B2 MgTl (No. 221) by PET-MAD-S 1.6 (machine-learned potential) → formation energy -0.05 eV atom⁻¹; vs experiment: formation enthalpy -12 kcal/mol, or -0.26 eV/atom (298 K)
Pb6SSe2Te3 (No. 5) by GGA-PBE → D_calc 7.754 g/cm³, mean nearest-neighbour distance 3.042 Å, unit-cell parameter a 7.789 Å, length of lattice vector b 13.60 Å, c-axis lattice parameter 7.795 Å, conventional unit cell angle β 109.6 degrees
NiAs-type ScTe (P63/mmc), +3% biaxial strain in the (0001) plane, other dimensions held by GGA-PBE (remark: doubtful) → mean Fermi speed 3.202 10⁵ m/s
ordered InP0.5As0.5 (No. 115), at 1 GPa by DFT-LDA → theoretical E_gap 0.18 eV
Li4AuCuSb2 (R3m), +3% biaxial strain in the (0001) plane by GGA-PBEsol (remark: without LO-TO splitting) → highest phonon wavenumber at q = 0 (without LO–TO splitting) 389 cm-1
ScB2N3 (No. 8), +1% biaxial strain in the (001) plane by GGA-PBE → longest Sc bond length in the first coordination shell 2.119 Å, out-of-plane strain normal to (001) -0.475 %
HfVNb2N4 (No. 10), on the lattice of HfTaNb2N4 by DFT-LDA → DOS within ~0.2 eV of EF 0.576 states/eV per atom, spin polarisation near the Fermi level 8.98 %, maximum site-projected spin moment 0.378 μ_B
TaTi2Al6 (No. 21) by DFT-LDA → DOS within ~0.2 eV of EF 1.106 states/eV per atom
Mn2PI (No. 8) by DFT-LDA → DOS within ~0.4 eV of EF 0.880 states/eV per atom, maximum site-projected spin moment 2.581 μ_B
K2Cr2Ga2O7 (No. 164) by PBE+U → unit-cell parameter a 5.958 Å, c-axis lattice parameter 9.000 Å
C40 VSi2 (P6422) by r2SCAN meta-GGA → unit-cell parameter a 4.534 Å, c-axis lattice parameter 6.322 Å, D_calc 4.741 g/cm³, mean nearest-neighbour distance 2.472 Å, distance from silicon to the closest atom in its first coordination shell 2.464 Å, longest Si bond length in the first coordination shell 2.651 Å; vs experiment: a = 4.56, c = 6.36 Å (C40), density 4.7 g/cm³ (hexagonal)
Mo2Re2ZnAl (No. 8) by GGA-PBEsol → V/N 14.6 Å^3/atom